First-principles data

Crystal  Space group  System  Functional  Result
O4 Se1 Te1  Cc  valence-band holes  HSE06 + spin-orbit coupling  thermoelectric power (TEP) at 600 K with doping of 1e+18 per cubic centimetre 751 μV/K; thermoelectric power (TEP) at 600 K with doping of 1e+19 per cubic centimetre 553 μV/K; thermoelectric power (TEP) at 600 K with doping of 1e+20 per cubic centimetre 355 μV/K; thermoelectric power (TEP) at 600 K with doping of 1e+21 per cubic centimetre 161 μV/K
Tl2B2Se7  C2/c  -  r2SCAN and r2SCAN+rVV10  electronic part of the relative permittivity (εel) 7.25; lattice contribution to the permittivity ε_latt 5.58; refractive index n 2.69; birefringence δ 0.481; reflectance in the transparent region below the gap 0.210; electronic dipole polarizability 45.3 Å³ per formula unit
Y2V2O7  P-1  at 300 K  r2SCAN+U  phonon thermal conductivity 6.7 W m-1 K-1; isotopically pure lattice thermal conductivity 6.7 W m-1 K-1; lattice thermal conductivity κL for 100 nm grains 4.3 W m-1 K-1; phononic thermal diffusivity 3.1 mm²/s; heat capacity at constant volume (Cv) 2.18 MJ/(m³ K); anharmonic linewidth/frequency (heat-capacity-weighted, %) 1.7
Ba2ZrTiN4  P4mm  -  r²SCAN  Fröhlich α (electrons) 1.25; electron polaron binding energy Ep 66 meV; polaron-renormalized electron effective mass 0.53 m_0; hole Fröhlich parameter αh 1.77; E_bind of the hole polaron 95 meV; hole polaron effective mass 1.3 m_0